Calculated properties

We ran r2SCAN0 on Sr7MnZr8(BO3)16 (R-3) and found that its heat of formation is -3.2 eV atom⁻¹.

When MgPd₃ (Imm2) is calculated with r2SCAN meta-GGA, the magnetic moment is 0.0 μB per atom.

We ran r2SCAN+rVV10 on the (100) surface plane of B20 osmium monosilicide (remark: about 0.5 eV more on a face of like energy) and found that its semilocal EA is 4.36 eV and its ionization potential (semilocal DFT) is 4.97 eV.

When CsBaFe4As4 (P4/mmm) is calculated with r2SCAN meta-GGA, the cell volume per atom is 23 A^3/atom.

When Mg2PtSn (F-43m) is calculated with r2SCAN meta-GGA, the magnetic moment is 0.0 μB per atom.

We ran the study of a defect (r2SCAN+rVV10, along one configuration coordinate) on vanadium substituting for Si in Ag₂MgSiTe₄ (I4̄2m) and found that its full width at half maximum of the defect emission at 300 K is 0.17 eV.

When Bi₆MoO₁₂ (R3̄) (elements: metals) is calculated with r2SCAN meta-GGA, the ΔE for the lowest-energy site swap of two unlike atoms is 0.69 eV.

When Te₃SeO₈ (P1̄) is calculated with HSE06 hybrid DFT, the calculated direct gap Eg^dir is 3.99 eV and the calculated electronic band gap Eg with SOC included is 3.88 eV.

We ran r2SCAN meta-GGA on IrBe₄Cd₃Sn₈P₁₆ (I4̄) and found that its cell volume per atom is 22 A^3/atom.

When La₄Ir₆O₁₉ (I23) is calculated with r2SCAN meta-GGA, the largest atomic magnetic moment is 0.63 Bohr magnetons, the magnetisation μ0M is 0.06 T and the energy of the lowest non-ferromagnetic order relative to the ferromagnetic state is -8 meV per magnetic atom.

We ran r2SCANh on Ga₂GeSe (I4̄2d) and found that its calculated energy band gap is 1.3 eV.

We ran r2SCAN meta-GGA on CuSbTe (Pnma) and found that its cell volume per atom is 28 A^3/atom.